First-principles data

monoclinic zirconium oxide in P2_1/c, No. 14, F_{O}–Ti_{Zr} pair, charge 0, spin 1/2, on the O site with 3 Zr at a mean 2.09 Å, about C1 symmetry, nucleus: Ti with 6 O at 2.03 to 2.27 Å and 1 F at 2.14 Å, part of the defect and with the most spin by HSE (remark: transition-metal guests' couplings missed their lab check; the orbital term is left out, and may be large) → ⁴⁷Ti anisotropic hyperfine coupling b (A∥ = a + 2b) 17.7 MHz
cubic Y2O3 in Ia-3, Al on Y's site next to Si on Y's site, charge 0, spin 1/2, on the Y site with 6 O at a mean 2.28 Å and the Y site with 6 O at a mean 2.28 Å, about C1 symmetry, nucleus: Al with 5 O at 1.84 to 2.08 Å, part of the defect, 5.55 Å from the atom with the most spin by PBEsol on HSE06 geometries (remark: this charge is never the stable one; the isotropic part lacks core polarization) → isotropic ²⁷Al HFCC 9.11 MHz, ²⁷Al dipolar hyperfine coupling b (A∥ = a_iso + 2b) 0.06 MHz
amorphous Ga-Zn oxide (Ga:Zn = 2:1), O atom (bonded to 2 Ga and 1 Zn; 2.80 Å from the defect) at an O vacancy (charge +2; the missing O was bonded to 3 Ga and 1 Zn; nearest metals Ga at 2.4 Å, Ga at 2.4 Å, Ga at 2.5 Å, Zn at 2.7 Å and Zn at 3.0 Å) by HSE06 on r2SCAN geometries (remark: such values missed their lab check; a learned potential made the glass; includes a lasting rearrangement of the glass) → nuclear quadrupole coupling constant C_Q of ¹⁷O 7.20 MHz
HfSiO4 (hafnium(IV) silicate) in I4_1/amd, No. 141, Sc_{Hf}, charge 0, spin 1/2, about C1 symmetry, nucleus: Sc with 8 O at 2.08 to 2.71 Å, part of the defect, 2.71 Å from the atom with the most spin by DD-PBE0 on HSE06 geometries (remark: a lower, rearranged state exists) → site spin magnetisation (Voronoi-cell integration) -0.002 electrons
gaseous PtO, name: platinum monoxide by binary-encounter-Bethe (BEB) theory on G0W0 levels//ωB97X-D3(BJ) (remark: not checked against measurements) → electron-impact total ionization cross section (TICS) at 10 eV 0.0553 Å², electron-impact total ionization cross section (TICS) at 12 eV 0.622 Å², electron-impact total ionization cross section (TICS) at 15 eV 1.76 Å², electron-impact total ionization cross section (TICS) at 20 eV 3.65 Å², electron-impact total ionization cross section (TICS) at 30 eV 6.00 Å², electron-impact total ionization cross section (TICS) at 50 eV 7.87 Å²
a-GaZnO (Ga:Zn = 5:1), Ga atom (neighbours O at 1.80, 1.82 and 1.83 Å; H at 1.58 Å; nearest metal Ga at 3.06 Å; 1.58 Å from the defect) at an O vacancy with one H 4.0 Å away (charge +1; as H on metal; the missing O was bonded to 3 Ga; the metals nearest to the vacant site are Ga at 1.7 Å, Ga at 2.1 Å, Ga at 2.4 Å, Ga at 3.0 Å and Ga at 3.4 Å) by HSE06 on r2SCAN geometries (remark: such values missed their lab check; a learned potential made the glass; includes a lasting rearrangement of the glass) → C_Q (e²qQ/h) of ⁷¹Ga 12.1 MHz, quadrupolar asymmetry parameter ηQ 0.49
a-InGaO (In:Ga = 2:1), O atom (bonded to 2 In and 1 Ga; 2.75 Å from the defect) at interstitial H (charge -1; as H on metal; nearest metals Ga at 1.7 Å, In at 1.9 Å, Ga at 3.0 Å, In at 3.2 Å and In at 3.4 Å) by r²SCAN (remark: such values missed their lab check; a learned potential made the glass; the structure isn't a minimum in HSE06; usually not the lowest form at this charge) → nuclear quadrupole coupling constant C_Q of ¹⁷O 5.63 MHz, quadrupolar asymmetry parameter ηQ 0.76
InP (indium monophosphide) in F-43m, No. 216, ordered alloy formed by replacing 1 out of every 8 In atoms with Al, In7AlP8 (F-43m), uncharged cell, pure shear stress on (111) along [11-2], other stresses zero by r²SCAN → ΔV/V0 at shear strain γ = 1.4% 0.0 %, ΔV/V0 at shear strain γ = 3.5% 0.0 %, ΔV/V0 at shear strain γ = 7% -0.2 %, ΔV/V0 at shear strain γ = 10.5% -0.3 %, ΔV/V0 at shear strain γ = 14% -0.6 %, ΔV/V0 at shear strain γ = 17.5% -1.0 %
hydroxylated α-Al2O3(0001), with 15.3 bridging OH per nm², Al atom (in AlBr; bonded to Br, and to 3 O of the surface) of the adsorbed product of the step O-H* + O-AlBr2* → (O)2AlBr* + HBr (earlier: AlBr3 monomer binds at O-H and loses Br as HBr), coverage 0.73 per nm² by r2SCAN ΔSCF on r2SCAN+rVV10 geometries (remark: not checked against measurements; the product may have lower forms) → shift in Al 2p3/2 core ionisation energy relative to aluminum attached to 3 Br in AlBr3 gas -4.39 eV, Al 2p3/2 BE shift, initial-state part (reference: Al bonded to 3 Br in gas-phase AlBr3) -3.95 eV, final-state term of ΔBE(Al 2p3/2) vs. gas-phase AlBr3 (reference Al bonded to 3 Br) -0.44 eV
pristine (110) surface of rutile TiO2, ordered monolayer of the carboxylic acid C12H25NO2 (R-COOH → RCOO* + H*, R = 11-aminoundecyl, H* on a surface anion), grafting density 3.49 molecules/nm², 2 per simulation cell by r2SCAN+rVV10 on rev-vdW-DF2 geometries (remark: not checked against measurements; sensitive to the slab's thickness; protons moved, so the layer isn't quite the equation's product) → energy of reaction per attached molecule starting from the unfunctionalised substrate and the gas (negative if downhill) -2.79 eV
gaseous HfF(OH)2, name: fluorodihydroxohafnium by binary-encounter-Bethe (BEB) theory on G0W0 levels//ωB97X-D3(BJ) (remark: not checked against measurements) → ionization rate constant Kiz for Maxwellian electrons at Te = 2 eV 6.4e-16 m³/s, ionization rate constant Kiz for Maxwellian electrons at Te = 3 eV 3.3e-15 m³/s, ionization rate constant Kiz for Maxwellian electrons at Te = 5 eV 1.6e-14 m³/s, ionization rate constant Kiz for Maxwellian electrons at Te = 10 eV 7.1e-14 m³/s
Re in P63/mmc, free-standing 2.23 nm thick (0001) film, 10 atomic layers, 300 K, current along [11-20] by PBEsol on rescaled r2SCAN geometries (remark: not checked against measurements) → Sharvin conductance per unit width with EF shifted by -0.2 eV 38.6 G₀/nm, Sharvin conductance per unit width with EF shifted by -0.1 eV 33.8 G₀/nm, Sharvin conductance per unit width with EF shifted by +0.1 eV 29.6 G₀/nm, Sharvin conductance per unit width with EF shifted by +0.2 eV 28.5 G₀/nm
amorphous In-Zn oxide (In:Zn = 1:2), In atom (bonded to 6 O at 2.11 to 2.27 Å) (the lower in coupling of 2 such), defect-free, quenched sample 3 by r2SCAN with semicore states (remark: such values missed their lab check, which had only other elements; a learned potential made the glass; the sign means little, as η is near 1) → ¹¹⁵In quadrupolar coupling constant C_Q 55 MHz
bare TiN(100), Si atom (bonded to 2 C and 2 Cl, and to N of the surface) of intact adsorbed SiMe2Cl2, coverage 0.86 per nm² by r2SCAN+rVV10 (remark: partly dissociated, with a bond stretched by over 18%; at best metastable, as a reacted form is lower) → d(Si–C) 1.88 Å, minimum bond distance r_min(Si–Cl) 2.42 Å, Si-Cl bond length (max) 2.43 Å, interatomic distance of the Si-N bond (adsorbate to substrate) 1.75 Å, height along the surface normal, measured from the adsorbate-free slab's topmost heavy atom 2.0 Å
bare tetragonal SrTiO3(001), TiO2-ended, ordered monolayer of the sulfonic acid C12H26O3S (R-SO3H → RSO3* + H*, R = dodecyl, H* on a surface anion), grafting density 3.3 molecules/nm², 1 per simulation cell by rev-vdW-DF2 → number of gauche torsions along the tails, Ng 0 per cell, average number of bonds formed with the substrate 2 per molecule, average O(molecule)–Ti(surface) bond distance 2.09 Å
Cu/Ru(2 ML)/Pt(111) (single adatom, pseudomorphic film) by RPBE (remark: the same calculation in r2SCAN+rVV10 missed its lab check on metal adatoms; the added element's arrangement is assumed) → ΔE_ads from the free atom (negative = exothermic) -2.680 eV